DFT results

Task: estimate the r2SCAN+U result for CrLaF$_7$ (P2$_1$/c, No. 14).
Answer: compression modulus 40 GPa

Q: What does r2SCAN+rVV10 give for ScCuBaTe$_2$S (Cmcm, No. 63)?
A: The compression modulus is 54 GPa.

Q: What does r2SCAN+rVV10 give for SnAg$_2$Te$_3$ (Fdd2, No. 43)?
A: The compression modulus is 42 GPa.

As measured, TeO2 (P41212) has a bulk modulus of 46 GPa.
Q: What does r2SCAN+rVV10 give for TeO2 (C2/c)?
A: The compression modulus is 37 GPa.